Simulation summary

HfZrTi2Nb4Ge4 (Amm2), at 16 GPa by r²SCAN → average DOS within approximately ±0.4 eV of the Fermi level 0.465 states/eV per atom
InGaAs2 (Pmm2) by GGA-PBEsol → average DOS within approximately ±0.2 eV of the Fermi level 0.363 states/eV per atom
Cu3Au-type VPt3, +3% biaxial strain in the (001) plane, other dimensions held by r2SCAN-L → average DOS within approximately ±0.2 eV of the Fermi level 1.101 states/eV per atom, spin polarisation near the Fermi level 61.20 %, maximum local spin moment 1.623 Bohr magnetons, energy relative to the unstrained structure 36.61 meV per atom, mean in-plane stress σ∥ (positive = tensile) 12.62 GPa [measured: unstrained VPt3 (phase not stated): ordered moment 1 μB (for V, 1.7 K, atomically ordered)]
K2ZrTaO6 (Fm-3m), +2.25% biaxial strain in the (001) plane by r²SCAN → volume per atom 14.2 Å^3/atom
GaIn3N3As (P3m1) by r²SCAN → E_f -0.05 eV/atom
RuCuF6 (P-31c) by r2SCAN+D3(BJ) → maximum local spin moment 1.440 Bohr magnetons
C4H8CuN2O4 (P21/c) by MN15 → magnetization M 0.05 μ_B/atom
Sr2Y2O5 (P4/mmm) by v2-sregTM → me* 0.39 m0